crystal & symmetry & case & method & remark & result \\
\hline
orthorhombic NbWMo₂S₈ (niobium tungsten molybdenum sulfide) & Pmm2, #25 & -1% uniaxial strain along [010] & rev-vdW-DF2 & - & maximum first-shell Nb–neighbour separation r_max 2.455 angstrom; strain averaged over the two transverse directions 0.042 % \\
orthorhombic NbWTe₄ (niobium tungsten telluride) & Pmn2₁, #31 & +2.4% biaxial strain in the (100) plane & PBE+D3(BJ) & - & maximum first-shell Nb–neighbour separation r_max 2.944 angstrom; perpendicular strain ε⊥ along the (100) normal -1.314 % \\
orthorhombic Nb₂CN & Pmmn, #59 & +2% uniaxial strain along [001] & PBEsol & - & maximum first-shell Nb–neighbour separation r_max 2.275 angstrom; strain averaged over the two transverse directions -0.539 % \\
R-diniobium pentoxide & C2/m, #12 & +1% biaxial strain in the (001) plane & PBE & doubtful: the pseudopotential, basis or grid may have caused an error & maximum first-shell Nb–neighbour separation r_max 2.247 angstrom; perpendicular strain ε⊥ along the (001) normal -0.612 % \\